Crystal & System & Method & Shortest bond from adsorbate Ru to surface Ru [angstrom] & Closest C(ads)–Ru(surf) contact [angstrom] & Closest O(ads)–Ru(surf) contact [angstrom] & Longest C–C bond in the adsorbed species [angstrom] & Adsorbate Ru–C bond length [angstrom] & Adsorbate Ru–O bond length [angstrom] \\
\hline
RuO(dmpd) adsorbed on Ru(0001) & dmpd: 2,4-dimethylpentadienyl & rev-vdW-DF2 & 2.35 & 2.13 & 1.99 & 1.51 & 2.07 & 1.84 \\